Calculated properties

Crystal	Case	Theory	Remark	Result
a-InGaO (In:Ga = 1:2)	O atom (bonded to 3 Ga; 3.56 Å from the defect) at an O vacancy holding one H (charge -1; as H on metal; the missing O was bonded to 1 In and 2 Ga; nearest metals Ga at 1.8 Å, In at 2.1 Å, Ga at 2.4 Å, In at 3.0 Å and Ga at 3.6 Å)	LAK on r²SCAN geometries	such values missed their lab check; a learned potential made the glass; it may ionize in a larger cell; metals trap two of the electrons, and in HSE06 such forms are almost never as stable as charge +1	quadrupole coupling C_Q of ¹⁷O 5.26 MHz
amorphous 1:4:1 indium-gallium-zinc oxide	O atom (bonded to 2 In and 2 Ga; 3.06 Å from the defect) at an O vacancy holding one H (charge +1; as H on metal; the missing O was bonded to 2 Ga and 1 Zn; nearest metals Ga at 1.9 Å, Ga at 1.9 Å, Zn at 2.3 Å, Zn at 3.6 Å and Zn at 3.7 Å)	LAK on r²SCAN geometries	such values missed their lab check; a learned potential made the glass	quadrupole coupling C_Q of ¹⁷O 4.69 MHz
amorphous 2:3:1 indium-gallium-zinc oxide	O atom (bonded to 1 In and 2 Ga; 2.55 Å from the defect) at an O vacancy with one H 5.5 Å away (charge +1; as H on metal; the missing O was bonded to 1 In and 2 Ga; the metals nearest to the vacant site are Ga at 1.8 Å, Ga at 2.1 Å, In at 2.3 Å, Ga at 2.8 Å and Ga at 3.3 Å)	r2SCAN	such values missed their lab check; a learned potential made the glass	quadrupole coupling C_Q of ¹⁷O -3.83 MHz; field-gradient asymmetry η 0.74
amorphous 3:1:1 indium-gallium-zinc oxide	O atom (bonded to 3 In and 1 Zn; 3.13 Å from the defect) at an O vacancy (charge 0; the missing O was bonded to 2 In and 1 Ga; nearest metals In at 1.4 Å, Ga at 1.8 Å, In at 2.9 Å, In at 3.3 Å and Zn at 3.5 Å)	r2SCAN	such values missed their lab check; a learned potential made the glass; includes a lasting rearrangement of the glass	quadrupole coupling C_Q of ¹⁷O 2.48 MHz; field-gradient asymmetry η 0.33
a-InGaO (In:Ga = 1:5)	O atom (bonded to 3 Ga at 1.80 to 2.04 Å), defect-free, quenched sample 7	r²SCAN with semicore states	such values missed their lab check; a learned potential made the glass	quadrupole coupling C_Q of ¹⁷O 5.67 MHz
amorphous 1:2:1 indium-gallium-zinc oxide	O atom (bonded to 1 Ga and 2 Zn; 3.53 Å from the defect) at interstitial H (charge +1; as a hydroxyl; nearest metals Ga at 2.3 Å, Ga at 2.6 Å, In at 2.7 Å, Ga at 2.8 Å and In at 3.0 Å)	LAK on r²SCAN geometries	such values missed their lab check; a learned potential made the glass	quadrupole coupling C_Q of ¹⁷O 4.71 MHz
a-GaZnO (Ga:Zn = 5:1)	O atom (bonded to 3 Ga; 3.62 Å from the defect) at an O vacancy (charge 0; the missing O was bonded to 1 Ga and 2 Zn; nearest metals Ga at 1.5 Å, Zn at 1.6 Å, Zn at 2.5 Å, Ga at 3.2 Å and Ga at 3.5 Å)	HSE06 on r²SCAN geometries	such values missed their lab check; a learned potential made the glass	quadrupole coupling C_Q of ¹⁷O 5.21 MHz
amorphous 2:1:3 indium-gallium-zinc oxide	O atom (bonded to 2 In and 1 Zn at 1.92 to 2.11 Å), defect-free, quenched sample 3	LAK on r²SCAN geometries	such values missed their lab check; a learned potential made the glass	quadrupole coupling C_Q of ¹⁷O 5.31 MHz
a-InZnO (In:Zn = 5:1)	O atom (bonded to 3 In and 1 Zn at 2.14 to 2.25 Å), defect-free, quenched sample 6	r²SCAN with semicore states	such values missed their lab check; a learned potential made the glass	quadrupole coupling C_Q of ¹⁷O 2.21 MHz
a-InZnO (In:Zn = 1:1)	O atom (bonded to 3 In; to 4 In without the defect; 2.16 Å from the defect) at an O vacancy holding one H (charge +1; as H on metal; the missing O was bonded to 3 In; nearest metals In at 1.9 Å, In at 2.3 Å, In at 2.6 Å, Zn at 3.3 Å and Zn at 3.3 Å)	r2SCAN	such values missed their lab check; a learned potential made the glass; includes a lasting rearrangement of the glass	quadrupole coupling C_Q of ¹⁷O 6.15 MHz; field-gradient asymmetry η 0.62
a-GaZnO (Ga:Zn = 1:5)	O atom (bonded to 1 Ga and 2 Zn; 2.64 Å from the defect) at an O vacancy with one H 2.3 Å away (charge -1; as H on metal; the missing O was bonded to 2 Ga and 1 Zn; the metals nearest to the vacant site are Ga at 1.6 Å, Ga at 1.8 Å, Zn at 2.5 Å, Zn at 2.9 Å and Zn at 3.3 Å)	HSE06 on r²SCAN geometries	such values missed their lab check; a learned potential made the glass; metals trap two of the electrons, and in HSE06 such forms are almost never as stable as charge +1	quadrupole coupling C_Q of ¹⁷O 5.00 MHz
amorphous In-Zn oxide (In:Zn = 2:1)	O atom (bonded to 2 In and 1 Zn; 1.79 Å from the defect) at interstitial H (charge -1; as a hydroxyl; nearest metals Zn at 2.1 Å, Zn at 2.4 Å, In at 2.7 Å, In at 2.8 Å and In at 2.9 Å)	LAK on r²SCAN geometries	such values missed their lab check; a learned potential made the glass; it may ionize in a larger cell; metals trap two of the electrons, and in HSE06 such forms are almost never as stable as charge +1	quadrupole coupling C_Q of ¹⁷O -2.68 MHz